DFT results

compound & theory & remark & log10(k$_{f}$/s⁻¹) at 200 °C & log10(k$_{f}$/s⁻¹) at 300 °C & log10(k$_{f}$/s⁻¹) at 400 °C & log10 of the backward rate constant in site⁻¹ s⁻¹ at 300 °C and unit coverages \\
\hline
SiClOCH(CH$_{3}$)$_{2}$* → SiOCH(CH$_{3}$)$_{2}$* + Cl* on the Si/Ti-terminated C54-TiSi$_{2}$(131) surface (lattice parameters a < b < c) & harmonic transition-state theory on rev-vdW-DF2 & this method missed its lab check on barriers; no saddle, and the path may rise further & 12.2 & 12.3 & 12.3 & 7.0 \\